In2Zr (space group #62) was studied in DFT-r2SCAN, where its zirconium 4d occupation number per atom equals 3.2, its Zr 4d-band center vs. EF (occupied states) equals -1.59 eV, its indium 5s occupation number per atom equals 1.1, its In 5s-band center vs. EF (occupied states) equals -5.73 eV, its indium 5p occupation number per atom equals 2.1 and its In 5p-band center vs. EF (occupied states) equals -3.04 eV.
BaN4Pa2 (space group #227) was studied in DFT-r2SCAN, where its nitrogen 2p occupation number per atom equals 3.9 and its VBM-referenced center of mass of the occupied N 2p partial DOS equals -1.33 eV.
AgBF2O (space group #14) was studied in DFT-r2SCAN, where its fluorine 2p occupation number per atom equals 5.6 and its VBM-referenced center of mass of the occupied F 2p partial DOS equals -4.97 eV.
Within DFT-r2SCAN, LaMgNi2 (space group #62) is found to have a lanthanum 5d occupation number per atom of 2.5, a La 5d-band center vs. EF (occupied states) of -2.24 eV, a lanthanum 4f occupation number per atom of 0.2, a La 4f-band center vs. EF (occupied states) of -1.57 eV, a nickel 3d occupation number per atom of 9.0 and a Ni 3d-band center vs. EF (occupied states) of -1.77 eV.
CrFe2Pt (space group I4/mmm) was studied in DFT-r2SCAN, where its chromium 3d occupation number per atom equals 5.0, its Cr 3d-band center vs. EF (occupied states) equals -2.51 eV, its iron 3d occupation number per atom equals 6.6, its Fe 3d-band center vs. EF (occupied states) equals -3.06 eV, its platinum 5d occupation number per atom equals 9.0 and its Pt 5d-band center vs. EF (occupied states) equals -4.17 eV.
C12H16Cl6N2O3 (space group P2/c) was studied in r2SCAN+rVV10, where its carbon 2p occupation number per atom equals 2.6, its VBM-referenced center of mass of the occupied C 2p partial DOS equals -4.85 eV, its hydrogen 1s occupation number per atom equals 0.5, its VBM-referenced center of mass of the occupied H 1s partial DOS equals -6.59 eV, its oxygen 2p occupation number per atom equals 5.0 and its VBM-referenced center of mass of the occupied O 2p partial DOS equals -3.87 eV.
RbLi2CeBr6 (space group R-3) was studied in r2SCAN+U, where its rubidium 4p occupation number per atom equals 6.0, its VBM-referenced center of mass of the occupied Rb 4p partial DOS equals -10.53 eV, its cerium 5d occupation number per atom equals 1.6, its cerium 4f occupation number per atom equals 1.2, its VBM-referenced center of mass of the occupied Ce 4f partial DOS equals -0.17 eV and its bromine 4p occupation number per atom equals 5.5.
Ca2In3Pt2 (space group #12) was studied in DFT-r2SCAN, where its platinum 5d occupation number per atom equals 9.2, its Pt 5d-band center vs. EF (occupied states) equals -3.32 eV, its indium 5s occupation number per atom equals 1.3, its In 5s-band center vs. EF (occupied states) equals -5.92 eV, its indium 5p occupation number per atom equals 2.4 and its In 5p-band center vs. EF (occupied states) equals -3.04 eV.